{"compound": "gas-phase reaction RuI3 + NH3 → RuI2(NH2) + HI", "method": "transition-state theory on ωB97M(2)//PBE0-D3(BJ)", "remark": "not checked against measurements; the products need a change of spin; the barrier from the reactants' complex may be much higher", "log10 of the rate per molecule in s⁻¹ at a co-reactant partial pressure of 100 Pa and 200 °C": -6.2, "log10 of the rate per molecule in s⁻¹ at a co-reactant partial pressure of 100 Pa and 300 °C": -4.5, "log10 of the rate per molecule in s⁻¹ at a co-reactant partial pressure of 100 Pa and 400 °C": -3.3}
{"compound": "Si(100) (2×1) reconstructed surface with every dimer atom capped by one H", "system": "pyridine adsorbed, 1.18 nm² surface unit cell", "method": "ωB97M-V//r²SCAN+rVV10", "remark": "not checked against measurements", "molecular adsorption energy, E(surface + molecule) − E(surface) − E(molecule) [eV]": -0.36}